With r²SCAN with half a core hole, we obtain for an O atom (neighbours Ga at 1.88 Å (which has 4 O), In at 2.13 Å (5 O), In at 2.20 Å (5 O), In at 2.59 Å (4 O); 2.74 Å from the defect) at an O vacancy (charge 0; the missing O was bonded to 2 In and 1 Zn; nearest metals In at 2.0 Å, Zn at 2.1 Å, In at 2.6 Å, In at 2.7 Å and Ga at 3.4 Å) in a-InGaZnO (In:Ga:Zn = 3:1:1) (1 eV broadening, energy scale calibrated to ZnO's measured peak) (remark: such values missed their lab check; a learned potential made the glass; it may ionize in a larger cell) an oxygen K-edge photoabsorption onset (defined by σ reaching 0.25 Mb) of 531.38 eV, a centroid energy of the O K-edge absorption spectrum between 528 and 548 eV of 538.12 eV, an energy of the 1st of 3 peaks in the oxygen K-edge X-ray absorption spectrum of 535.4 eV, an O K-edge photoabsorption peak location (no. 2 of 3) of 538.2 eV and an E_peak (O K-edge absorption, peak 3 of 3) of 545.1 eV.
With r²SCAN with half a core hole, we obtain for an O atom (neighbours Ga at 1.85 Å (which has 4 O), Ga at 1.95 Å (6 O), Ga at 2.00 Å (6 O)) in Ga2O3 in the amorphous phase (defect-free, quenched sample 2, 1 eV broadening, energy scale calibrated to ZnO's measured peak) (remark: such values missed their lab check; a learned potential made the glass) an oxygen K-edge photoabsorption onset (defined by σ reaching 0.25 Mb) of 532.87 eV, a centroid energy of the O K-edge absorption spectrum between 528 and 548 eV of 539.17 eV, an energy of the 1st of 3 peaks in the oxygen K-edge X-ray absorption spectrum of 534.7 eV, an O K-edge photoabsorption peak location (no. 2 of 3) of 537.3 eV and an E_peak (O K-edge absorption, peak 3 of 3) of 539.2 eV.